Calculated properties

Q: What does r2SCAN give for AgBr₃ in R3̄m?
A: The lattice constant a is 4.231 angstrom, the lattice parameter c is 24.24 angstrom, the density ρ is 4.607 g/cm3 and the mean nearest-neighbour (NN) spacing is 2.641 angstrom.

Task: estimate the HSE03+SOC result for BeCu₃O₄ in P4̄3m.
Answer: calculated bandgap energy 0.00 eV

Task: estimate the rev-vdW-DF2 result for Ga2TeSe in P3m1 (P3m1 order with 33% unlike pairs).
Answer: volume 27.8 Å³/atom

Q: What does CHGNet 0.3.0 (machine-learned potential) give for YNiCuZn in R3m (uniaxial strain ε = +1% along [112̄0])?
A: The strain energy E_s is 0.305 meV atom⁻¹ and the σ (uniaxial, tension positive) is 0.596 GPa.

Task: estimate the PET-OMat-S (machine-learned potential) result for CaCdPH in P6₃mc (-1% (0001) biaxial strain).
Answer: strain energy E_s 1.270 meV atom⁻¹ and ⟨σ_∥⟩ (tension positive) -1.064 GPa

Task: estimate the PBEsol result for CoNiAl in I4mm.
Answer: net magnetization 0.25 μB per atom

Q: What does HSE06 give for PbCd₂Se₂Te in Immm?
A: The calculated bandgap energy is 0.00 eV.

Task: estimate the rVV10 result for C₁₃H₁₀N₄O₅ in C2 (P = 1.5 GPa) (remark: doubtful).
Answer: electron effective mass m* 2.93 m_0

Task: estimate the PBEsol result for YVO₄ in I4₁/amd (+2% (100) biaxial strain).
Answer: electron effective mass m* 1.13 m_0

Q: What does r²SCAN+D3(BJ) give for TlGaSTe in P3m1 (+3% (0001) biaxial strain)?
A: The volume is 29.9 Å³/atom.

Task: estimate the r2SCAN result for ordered In₀.₈Al₀.₂Sb₀.₈As₀.₂ in I4̄m2.
Answer: calculated bandgap energy 0.27 eV

Task: estimate the LDA result for BaMg₂La in Fm3̄m (remark: without LO-TO splitting).
Answer: highest phonon wavenumber at q = 0 (without LO–TO splitting) 183 cm^-1